DFT results

Formula; Space group; System; Theory; Remark; Result
Sr2Pt3Zn6(10-10); P-62m, no. 189; t_film = 6.7 Å; r²SCAN+SOC; doubtful; electronic DOS in a window of about ±0.2 eV centered on the Fermi energy 0.402 states/eV per atom
ordered PbS0.75Se0.25; P-1, no. 2; neutral vacant sulfur site (Va_S) (site 2 of 2), calculated in a cell of 32 atoms; DFT-r2SCAN; -; "average outward breathing displacement of the defect's nearest neighbours -0.043 Å; largest displacement magnitude among host-lattice atoms 0.078 Å"
LaMnO3; Pnma; neutral Mn-on-La antisite, 40-atom cell; DFT-r2SCAN; -; "average outward breathing displacement of the defect's nearest neighbours 0.029 Å; largest displacement magnitude among host-lattice atoms 0.219 Å"
Hf6NiSe2; P-62m; -; DFT-PBEsol; -; formation energy per atom -0.67 eV per atom
BaO3; Aea2; -; DFT-HSE06; doubtful: two programs disagree under PBEsol; lattice parameter along the a axis 6.028 Å
La3Au3Zn8; P-1, no. 2; -; DFT-HSE06; -; electronic DOS in a window of about ±0.4 eV centered on the Fermi energy 0.417 states/eV per atom
La3Y5ScGa6; F222; -; DFT-r2SCAN; -; "crystallographic density Dx 5.436 g/cm³; mean NN distance 2.875 Å; lattice parameter along the a axis 6.509 Å; b 12.73 Å; lattice parameter c 19.53 Å; mean nearest-neighbour (NN) distance of scandium for a coordination number of 8 3.101 Å"
NbVMo3; C2/c; W substituting for Mo (next to 7 Mo, 6 Nb and 1 V), 1 in 18; DFT-HSE06; -; electronic DOS in a window of about ±0.4 eV centered on the Fermi energy 0.497 states/eV per atom
Al2S3; R-3, no. 148; neutral lithium interstitial defect (Li_i), 70-atom supercell, Al-rich conditions; AM05; doubtful: it includes the strain energy of another functional's geometry; formation energy -0.35 eV
ordered CdSnP0.5Sb1.5; C2, no. 5; -; DFT-r2SCAN; -; "shear modulus (VRH average) 21.95 GPa; isotropic Young's modulus in the Voigt–Reuss–Hill (VRH) scheme 56.94 GPa; νH 0.297; speed of sound (longitudinal, polycrystalline) 3.714 km s⁻¹; polycrystalline shear wave velocity 1.997 km s⁻¹; Debye temperature ΘD from the average sound velocity 208.3 K"
V2MoO6; P42/mnm; -; DFT-PBEsol; without LO-TO splitting; ω_max(Γ) 742 1/cm
YVN2; P63/mmc, no. 194; -; mBJ; -; computed gap between the highest occupied and lowest unoccupied levels 0.041 eV
AgGa6Sn; P4/mmm; -; vdW-DF2; -; electronic DOS in a window of about ±0.4 eV centered on the Fermi energy 0.398 states/eV per atom
Ca2PtAl3; P63/mmc, no. 194; neutral vacant calcium site (Va_Ca), 36-atom cell, μi = μi(pure element); DFT-PBEsol; -; formation energy 2.03 eV
PdSe(11-20); R3m, no. 160; t_film = 5.3 Å; DFT-r2SCAN; -; electronic DOS in a window of about ±0.2 eV centered on the Fermi energy 0.590 states/eV per atom
ordered CsCaP0.5As0.5; P4mm, no. 99; lanthanum substitutional on calcium (La_Ca), 1 of 8 replaced; DD-r²SCANH; doubtful; "total spin magnetic moment of the cell 0.250 Bohr magnetons; largest atomic spin magnetic moment 0.044 Bohr magnetons"